First-principles data

* isolated neutral La–Pb atom pair, lowest-energy electronic solution found, head-on encounter, energy as E_CM: scalar-relativistic CCSD(T) (remark: not checked against measurements; less sure, as one determinant describes the pair poorly) distance of closest approach r_0 at E = 1000 eV 0.794 Å
* an isolated pair of neutral Tc and Re atoms, lowest electronic state found, head-on collision, by centre-of-mass energy: scalar-relativistic ωB97M-V (remark: not checked against measurements; lacks spin-orbit coupling, which matters here) distance of closest approach r_0 at E = 1 eV 1.715 Å, distance of closest approach r_0 at E = 3 eV 1.655 Å, distance of closest approach r_0 at E = 10 eV 1.533 Å, distance of closest approach r_0 at E = 30 eV 1.369 Å, distance of closest approach r_0 at E = 100 eV 1.154 Å